DFT results

EuRu2SiP in I4mm / PET-OMat-S (machine-learned potential) / bulk elastic modulus: 105 GPa
CaY2ZrO6 in R3 / SevenNet-0+D3(BJ) (machine-learned potential) / bulk elastic modulus: 129 GPa
Sn5GaMn6Zr in P-6m2 / PBEsol / bulk elastic modulus: 133 GPa
rocksalt NaCl in Fm-3m / PBEsol / bulk elastic modulus: 27 GPa; vs expt.: bulk modulus 24 GPa (300 K)
VKCl6 in F-43m / PBEsol / bulk elastic modulus: 10 GPa
ordered Ta0.625Nb0.375 in Im-3m / PET-OMat-S (machine-learned potential) / bulk elastic modulus: 179 GPa
SnPt7 in Fm-3m / r2SCAN / bulk elastic modulus: 246 GPa
Ca2AsH in P4/nmm / PET-OMat-S (machine-learned potential) / bulk elastic modulus: 47 GPa
BaYMn4P4 in P4/mmm, at 3 GPa / MACE-MPA-0 (machine-learned potential) / bulk elastic modulus: 111 GPa
NiCs4O4 in C2/m / PET-OMat-S (machine-learned potential) (remark: doubtful: it relaxed to a cell whose proportions differ from the given one's by over 8%) / bulk elastic modulus: 18 GPa
Ga2Cu6Ca in P4/mmm, using the CaCu6Si2 cell parameters / r2SCAN / bulk elastic modulus: 128 GPa
Y3ScGa4 in Im-3m / PET-OMAD-S (machine-learned potential) / bulk elastic modulus: 70 GPa
AlCoMg2 in P63/mmc, using the Mg2PtAl cell parameters / HISS / bulk elastic modulus: 55 GPa
Ga2Ir2ScSr in P-3m1 / PBEsol / bulk elastic modulus: 87 GPa
Ni5S in C2/m / PBEsol / bulk elastic modulus: 208 GPa
WMoCr2C2 in Pm / PBEsol / bulk elastic modulus: 314 GPa
Sn4Ag3Co5Zr4 in P-43m / PET-OMat-S (machine-learned potential) / bulk elastic modulus: 130 GPa
MgGeO3 in Pnma, using the MgSiO3 cell parameters / rigid-ion Morse (force field) / bulk elastic modulus: 315 GPa; vs expt.: unstrained MgGeO3 (perovskite, Pnma): bulk modulus 229 GPa
Ni7Mo in P-6m2 / r2SCAN / bulk elastic modulus: 240 GPa
NbMoCo10 in R-3 / SevenNet-l3i5 (machine-learned potential) / bulk elastic modulus: 201 GPa
Al5Cu2Ag2Ni in Cm / PET-OMat-S (machine-learned potential) / bulk elastic modulus: 102 GPa
Ni3Al3Co4 in P3m1 / PET-OMat-S (machine-learned potential) / bulk elastic modulus: 152 GPa
RhTiLiGe in F-43m / LDA / bulk elastic modulus: 168 GPa
Ti2Ca2O5 in P4/mmm / r2SCAN / bulk elastic modulus: 156 GPa